[PBEsol] KCu3VS4 [P-43m]: formation energy from the elements = -0.59 eV atom⁻¹
[GLLB-SC] 8H-SiC [P63mc], +1% uniaxial strain along [1-100], other dimensions held: theoretical smallest valence-to-conduction band gap at the same k-point = 4.065 eV [experiment: unstrained SiC (cubic, F-43m): smallest direct gap 6.0 eV (300 K)]
[PBEsol] Ge5C3 [P-43m, #215] (remark: doubtful): shear modulus (VRH average) = 96.25 GPa, E_VRH = 233.9 GPa, elastic stiffness coefficient c44 = 116.7 GPa, polycrystalline Poisson's ratio ν (Hill average) = 0.215, calculated Vickers hardness (empirical relation) = 14.53 GPa, vL (polycrystal) = 6.795 km s⁻¹
[LDA] B2NP [P-6m2, #187]: electron band mass = 0.09 m_0